Simulation summary

* AgCrP2S6 in P2/c, +2.4% uniaxial strain along [001]: PBEsol+DMFT (remark: not the ground state) largest lasting moment of a d shell in the paramagnet 3.166 μB, largest instantaneous moment of a d shell 3.370 μB
* Zr$_6$AlCrO$_2$ in Amm2, No. 38: PBEsol+DMFT largest lasting moment of a d shell in the paramagnet 0.735 μB, largest instantaneous moment of a d shell 2.252 μB, mass enhancement of the quasiparticles 1.171
* Y$_3$Rh$_2$AuIn$_3$ in P-62m, No. 189: PBEsol+DMFT largest lasting moment of a d shell in the paramagnet 0.033 μB, largest instantaneous moment of a d shell 1.169 μB, mass enhancement of the quasiparticles 1.026
* Co$_2$Pt$_4$AuNi in P4mm, No. 99: PBEsol+DMFT largest lasting moment of a d shell in the paramagnet 1.385 μB, largest instantaneous moment of a d shell 1.830 μB, mass enhancement of the quasiparticles 2.599
* TiMnIrCu in P42/mmc: PBEsol+DMFT largest lasting moment of a d shell in the paramagnet 3.012 μB, largest instantaneous moment of a d shell 3.313 μB
* Mg$_5$CoS$_6$ in C2/m, No. 12: PBEsol+DMFT largest lasting moment of a d shell in the paramagnet 2.889 μB, largest instantaneous moment of a d shell 2.914 μB
* ZrFeSi in P4/nmm, No. 129: PBEsol+DMFT largest lasting moment of a d shell in the paramagnet 0.154 μB, largest instantaneous moment of a d shell 1.672 μB, mass enhancement of the quasiparticles 1.207
* FeCo$_8$ in I4/mmm, No. 139, -1.6% uniaxial strain along [100]: PBEsol+DMFT largest lasting moment of a d shell in the paramagnet 1.639 μB, largest instantaneous moment of a d shell 2.317 μB, mass enhancement of the quasiparticles 2.238